Computed values

intermetallic Ag3Cu2 (space group No. 123) / PET-OMat-S (machine-learned potential) / G_VRH 24.27 GPa / E_Hill 67.47 GPa / elastic stiffness constant C11 132.7 GPa / elastic stiffness constant C12 74.16 GPa / elastic stiffness constant C13 98.75 GPa / elastic stiffness constant C33 110.6 GPa
Cd2Sn2PAs3 (space group No. 5) / DFT (r2SCAN) / G_VRH 27.24 GPa / E_Hill 70.64 GPa / VRH Poisson's ratio 0.297 / longitudinal wave velocity of the polycrystalline aggregate 4.179 km/s / transverse sound velocity vt of the polycrystalline aggregate 2.247 km/s / Debye characteristic temperature from elastic data 247.1 K
Cu4MnHgGe2Te8 (space group No. 38) / SevenNet-0 (machine-learned potential) / G_VRH 11.38 GPa / E_Hill 31.72 GPa / ω_max(Γ) of the simulation cell 183.3 cm⁻¹ / energy relative to the composition-weighted average of Cu2HgGeTe4 and Cu2MnGeTe4 in their I-42m forms 0.038 meV/atom / VRH Poisson's ratio 0.394 / longitudinal wave velocity of the polycrystalline aggregate 3.290 km/s
intermetallic Au7Cu2 (space group No. 189) / PET-OMAD-S (machine-learned potential) / G_VRH 31.45 GPa / E_Hill 88.59 GPa / elastic stiffness constant C11 210.8 GPa / elastic stiffness constant C12 144.2 GPa / elastic stiffness constant C13 134.6 GPa / elastic stiffness constant C33 207.5 GPa
intermetallic MgZr2Ti (space group No. 123) / EAM (force field) / G_VRH 32.83 GPa / E_Hill 88.94 GPa / elastic stiffness constant C11 167.6 GPa / elastic stiffness constant C12 54.21 GPa / elastic stiffness constant C13 87.33 GPa / elastic stiffness constant C33 124.5 GPa
B4P2AsSb (space group No. 160) / DFT-PBEsol / G_VRH 124.5 GPa / E_Hill 288.3 GPa / elastic stiffness constant C11 315.4 GPa / elastic stiffness constant C12 56.36 GPa / elastic stiffness constant C13 42.97 GPa
intermetallic HfIrCoIn (space group No. 216) / SevenNet-l3i5 (machine-learned potential) / G_VRH 27.01 GPa / E_Hill 77.13 GPa / elastic stiffness constant C11 189.4 GPa / elastic stiffness constant C12 171.9 GPa / elastic stiffness constant C44 54.82 GPa / VRH Poisson's ratio 0.428
BaTa2Se6 (barium tantalum selenide) (space group No. 12) / PET-MAD-S 1.6 (machine-learned potential) / G_VRH 13.48 GPa / E_Hill 35.63 GPa / ω_max(Γ) of the simulation cell 280.9 cm⁻¹ / VRH Poisson's ratio 0.321 / longitudinal wave velocity of the polycrystalline aggregate 2.956 km/s / transverse sound velocity vt of the polycrystalline aggregate 1.517 km/s
intermetallic Ru2CoCu (space group No. 187) / PET-OMat-S (machine-learned potential) / G_VRH 100.8 GPa / E_Hill 260.7 GPa / elastic stiffness constant C11 377.8 GPa / elastic stiffness constant C12 142.9 GPa / elastic stiffness constant C13 125.9 GPa / elastic stiffness constant C33 349.5 GPa
Rb2K2Cd2SnSi (space group No. 38) / PET-OMat-S (machine-learned potential) / G_VRH 6.65 GPa / E_Hill 17.03 GPa / ω_max(Γ) of the simulation cell 275.9 cm⁻¹ / energy relative to the composition-weighted average of RbKCdSn and RbKCdSi in their Amm2 forms 0.302 meV/atom / VRH Poisson's ratio 0.280 / longitudinal wave velocity of the polycrystalline aggregate 2.559 km/s
Ru4NiAl4Ge (ruthenium nickel aluminum germanide) (space group No. 8) / PET-OMat-S (machine-learned potential) / G_VRH 106.0 GPa / E_Hill 269.0 GPa / ω_max(Γ) of the simulation cell 356.5 cm⁻¹ / energy relative to the composition-weighted average of Ru4NiGe5 and Ru4NiAl5 in their C2/m forms -49.57 meV/atom / VRH Poisson's ratio 0.269 / longitudinal wave velocity of the polycrystalline aggregate 6.456 km/s
BaAl2S4 (barium aluminum sulfide) (space group No. 125) / PET-MAD-S 1.6 (machine-learned potential) / G_VRH 21.34 GPa / E_Hill 53.28 GPa / elastic stiffness constant C11 58.73 GPa / elastic stiffness constant C12 18.81 GPa / elastic stiffness constant C13 16.18 GPa / elastic stiffness constant C33 107.1 GPa
BaCuAs (barium copper arsenide) (space group No. 187) / DFT (r2SCAN) / G_VRH 37.44 GPa / E_Hill 92.19 GPa / elastic stiffness constant C11 120.2 GPa / elastic stiffness constant C12 35.53 GPa / elastic stiffness constant C13 25.47 GPa / elastic stiffness constant C33 104.1 GPa
intermetallic Zr4PtCu (space group No. 123) / EAM (force field) / G_VRH 33.91 GPa / E_Hill 92.83 GPa / elastic stiffness constant C11 134.7 GPa / elastic stiffness constant C12 101.3 GPa / elastic stiffness constant C13 112.8 GPa / elastic stiffness constant C33 145.8 GPa
Ca2Bi2O7 (calcium bismuth oxide) (space group No. 74) / SevenNet-0 (machine-learned potential) / G_VRH 55.13 GPa / E_Hill 140.4 GPa / VRH Poisson's ratio 0.273 / longitudinal wave velocity of the polycrystalline aggregate 5.322 km/s / transverse sound velocity vt of the polycrystalline aggregate 2.974 km/s / Debye characteristic temperature from elastic data 401.7 K
intermetallic Pd2Au8Al (space group No. 12) / EAM (force field) / G_VRH 31.18 GPa / E_Hill 87.74 GPa / VRH Poisson's ratio 0.407 / longitudinal wave velocity of the polycrystalline aggregate 3.465 km/s / transverse sound velocity vt of the polycrystalline aggregate 1.372 km/s / Debye characteristic temperature from elastic data 181.7 K